Q: What does PBEsol (partly with r2SCAN force constants) + T-matrix and Boltzmann transport give for Al on C's site in C in Fd-3m (charge +1, 2 unpaired electrons, no free-carrier scattering, 1e20 defects/cm³) (remark: the same calculation in r2SCAN missed its lab check on dopants that give free carriers; leaves out scattering by the defect's spin or reorientation; rough, as its spin state depends on the k-points)?
A: The average mass-only phonon-defect scattering rate at 4 THz is 0.075 ns⁻¹, the average mass-only phonon-defect scattering rate at 6 THz is 0.44 ns⁻¹, the average mass-only phonon-defect scattering rate at 8 THz is 1.8 ns⁻¹, the average mass-only phonon-defect scattering rate at 12 THz is 21 ns⁻¹, the average mass-only phonon-defect scattering rate at 16 THz is 90 ns⁻¹ and the average mass-only phonon-defect scattering rate at 24 THz is 53 ns⁻¹.